## Ga5AlPAs5 in Pm, no. 6, neutral As antisite on the Ga site (site 5 of 5), 24-atom cell
DFT-PBE results
remark: doubtful
net spin moment of the cell: 0.067 μB

## HfWN2 in P-6m2, no. 187, (11-20) facet, 7.4 Å film
DFT-r2SCAN results
density of states within about 0.2 eV of the Fermi level: 0.542 states/eV per atom